Task: estimate the PBEsol on r2SCAN geometries result for one impact of a neutral 25 eV Xe atom on surface obtained by adding 10.2 Cl atoms per nm² to pristine Si(100) with tilted dimers in p(2×2) order (normal incidence, impact parameter 1.55 Å to Cl (0.7 Å below the top) and 1.81 Å to another Cl (1.9 Å below the top), slab at 0 K, at the instant of peak force on the projectile) (remark: not checked against measurements; one trajectory, not a mean).
Answer: potential energy with respect to the substrate at rest and the projectile at infinite separation 3.94 eV

Task: estimate the PBEsol on r2SCAN geometries result for one impact of a neutral 5 eV Cl atom on a-SiO2 with 1.4 free OH/nm² (perpendicular impact, aimed 0.34 Å laterally from an O atom 0.6 Å beneath the top and 1.46 Å from a Si atom 1.2 Å beneath the top, 0 K slab, at the instant of greatest force on the projectile) (remark: not checked against measurements; one trajectory, not a mean; a learned potential made the glass).
Answer: potential energy with respect to the substrate at rest and the projectile at infinite separation 1.31 eV

Q: What does RPBE on r2SCAN geometries give for one impact of a neutral 25 eV C atom on rearranged form of bare β-Si3N4(0001) (incident along the normal, on a line that passes 1.78 Å from N 0.8 Å below the top and 0.46 Å from Si 1.9 Å below the top, slab at 0 K, at the moment of the greatest force on the projectile) (remark: not checked against measurements; one trajectory, not a mean)?
A: The potential energy with respect to the substrate at rest and the projectile at infinite separation is 16.44 eV.

Q: What does r2SCAN+rVV10 on r2SCAN geometries give for one impact of a neutral 25 eV He atom on bare W(100) (incident along the normal, on a line that passes 0.93 Å from W at the top and 1.44 Å from W 1.5 Å below the top, slab at 0 K, at the moment of the greatest force on the projectile) (remark: not checked against measurements; one trajectory, not a mean)?
A: The potential energy with respect to the substrate at rest and the projectile at infinite separation is 21.87 eV.

Task: estimate the RPBE on r2SCAN geometries result for one impact of a neutral 5 eV F atom on adsorbate-free TiN(100) (normal incidence, impact parameter 1.08 Å to a topmost N and 1.12 Å to Ti at 0.2 Å below the top, T = 0 K, at maximum force on the projectile) (remark: not checked against measurements; one trajectory, not a mean).
Answer: potential energy with respect to the substrate at rest and the projectile at infinite separation 2.71 eV

Q: What does r²SCAN give for one impact of a neutral 25 eV Ar atom on fluorinated (-111) facet of m-HfO2 carrying 18.3 F per nm² (incident at 55° from the normal, on a line that passes 1.85 Å from F 1.2 Å above the top and 0.91 Å from F 0.9 Å above the top, slab at 0 K, at the moment of the greatest force on the projectile) (remark: not checked against measurements; one trajectory, not a mean)?
A: The potential energy with respect to the substrate at rest and the projectile at infinite separation is 11.24 eV.

Task: estimate the r2SCAN+rVV10 on r2SCAN geometries result for one impact of a neutral 50 eV Ar atom on bare α-Al2O3 (0001) slab (incident along the normal, aimed at a point 0.1 Å from the highest Al atom, on a line that passes 0.10 Å from Al at the top and 1.61 Å from O 0.1 Å below the top, slab at 0 K, at the moment of the greatest force on the projectile) (remark: not checked against measurements; one trajectory, not a mean).
Answer: potential energy with respect to the substrate at rest and the projectile at infinite separation 23.62 eV

Task: estimate the r2SCAN+rVV10 on r2SCAN geometries result for one impact of a neutral 25 eV Xe atom on single free-standing layer of hexagonal BN (incident along the normal, aimed at a point 0.1 Å from the highest B atom, on a line that passes 0.10 Å from B at the top and 1.38 Å from N at the top, slab at 0 K, at the moment of the greatest force on the projectile) (remark: not checked against measurements; one trajectory, not a mean).
Answer: potential energy with respect to the substrate at rest and the projectile at infinite separation 8.25 eV